Calculated properties

Calculations on the gas-phase reaction Co(MeCp)(CO)2 → Co(CO)2 + MeCp with PBE0-D3(BJ) yield a minimum Co-C distance to the leaving ligand in the reactant of 2.050 angstrom, a longest Co-C bond length to the leaving ligand in the reactant of 2.093 angstrom, a Wiberg-Mayer bond order to the leaving group (total) of 1.04, a q_Bader(leaving ligand) in the reactant of -0.21 e and a vertical electronic dissociation energy (unrelaxed fragments) of 436 kJ mol⁻¹.
Calculations on the gas-phase reaction CoCp(C4H6) → Co(C4H6) + Cp (C4H6: butadiene) with PBE0-D3(BJ) yield a minimum Co-C distance to the leaving ligand in the reactant of 2.035 angstrom, a longest Co-C bond length to the leaving ligand in the reactant of 2.088 angstrom, a Wiberg-Mayer bond order to the leaving group (total) of 1.22, a q_Bader(leaving ligand) in the reactant of -0.30 e and a vertical electronic dissociation energy (unrelaxed fragments) of 452 kJ mol⁻¹.